crystal	space group	system	method	remark	result
Si0.5Ge0.5(100)-(2×1), with one H on each dimer atom	-	etch step (*Ge)SiF3 + HF(g) → *GeH + SiF4(g) (HF breaking the last Si-Ge back bond; once the site has reacted with 2 HF), at a site where one Si atom starts bonded to F at 1.58, F at 1.59, F at 1.59, Ge at 2.37 Å, 1.22 nm² cell	ωB97M-V//r2SCAN+rVV10 with a CCSD(T) cluster correction	r2SCAN+rVV10 missed its lab check on barriers; one random arrangement of the alloy	reaction barrier with respect to the adsorbed reactant 1.77 eV; transition-state energy vs. reactants at infinite separation 1.52 eV; energy barrier of the back reaction from the adsorbed products 3.20 eV
amorphous TiO2	-	reaction Ti-O + NH3 → Ti-NH2 + H-O of one molecule with one Ti-O bond, at one 1.92 Å bond picked for a low transition state, with the attacked Ti bonded to 5 O, and the leaving O to 3 Ti at angles of 105° and 114° to the bond	r2SCAN on r2SCAN+rVV10 geometries	not checked against measurements; a learned potential made the glass; other bonds change too; the search is unsure in glasses with a metal	energy of the molecular precursor state relative to the gas-phase molecule plus the empty glass -0.25 eV
reaction Ir(EtCp)(cod)(g) + Al(CH3)3(g) → IrAl(s) + 18/7 cyclo[C(CCH2)CHCHCHCH](g) + 51/7 H2(g)	-	cod: 1,5-cyclooctadiene	rev-vdW-DF2	this method missed its lab check, putting depositions too far uphill	ΔE_rxn (electronic) 6.93 eV; ΔG_rxn (200 °C, each gas at 1 bar) 0.42 eV; ΔG_rxn (300 °C, each gas at 1 bar) -0.61 eV; ΔG_rxn (400 °C, each gas at 1 bar) -1.67 eV
CO adsorbed on fluorinated bixbyite Y2O3(111) with 3.1 bridging F per nm²	-	molecularly adsorbed at 0.52 per nm²	r2SCAN+rVV10	not checked against measurements	adsorption energy E_ads (negative = exothermic) -0.44 eV
(Mg, Ta)-codoped w-AlN with Mg on 16.7% and Ta on 8.33% of cation sites	-	film orientation (0001), +3% biaxial strain, single quasi-random Al36Mg8Ta4N48 supercell, mono-domain	DFT-PBEsol	the same calculation in r2SCAN+rVV10 missed its lab check	effective d33 of a film clamped by its substrate, along the film normal 17.30 pm/V
gas-phase DEA channel TaCl5(thf) + e⁻ → TaCl5⁻ + THF	-	thf: tetrahydrofuran	r2SCAN-D4//ωB97X-D3(BJ)	not checked against measurements	minimum energy thermochemically required for the reaction at 0 K -1.28 eV
a 6-atom Pd cluster on bare AlN(10-10)	-	unreacted with the surface	HSE06+D3(BJ)//r2SCAN+rVV10	the same calculation in r2SCAN+rVV10 missed its lab check; a larger cell may hold a lower, longer shape; the program warned about an electronic state	energy of the heaped or upright form less the flat-lying form 0.04 eV
gas-phase reaction RhCp(CO)(PF3) → RhCp(PF3) + CO	-	-	a collision-limit estimate on CCSD(T)//PBE0-D3(BJ)	not checked against measurements; a ground state's spin is unsure	log10 of the upper limit to the high-pressure-limit rate constant (s⁻¹) at 200 °C -7.9; log10 of the upper limit to the high-pressure-limit rate constant (s⁻¹) at 300 °C -3.4; log10 of the upper limit to the high-pressure-limit rate constant (s⁻¹) at 400 °C -0.2
one Sc atom on free-standing pristine monolayer 1H-TaS2	-	where it lands, in a periodic sheet of 48 atoms	rev-vdW-DF2	-	work function on the adatom side of the sheet 4.94 eV
1,5-cyclooctadiene adsorbed on α-cristobalite SiO2(101) with 4.9 single silanols per nm²	-	coverage 0.61 per nm², intact	rev-vdW-DF2//r2SCAN+rVV10	the same calculation in r2SCAN+rVV10 missed its lab check	adsorption energy E_ads (negative = exothermic) -0.68 eV
antipolar Pbca-HfO2 with 6.25% of the host cations replaced by silicon	-	epitaxially strained to the (111) plane of the polar phase at +2% biaxial strain, in its own lowest-energy orientation, single Hf30Si2O64 SQS	HSE06 on r2SCAN+rVV10 geometries	not checked against measurements; the polar phase is strongly distorted	energy of the highest filled state with respect to the polar Pca2_1 film's, with the anions as the alignment reference 0.12 eV; conduction-band-minimum shift from the polar Pca21 film's value, anion-aligned -0.38 eV
SiC	P63mc	4H polytype, in biaxial tension in (10-10), equal strains in the plane, free along its normal	RPBE	-	mean in-plane Cauchy stress at a biaxial strain of 12% 38.0 GPa; mean in-plane Cauchy stress at a biaxial strain of 14% 40.1 GPa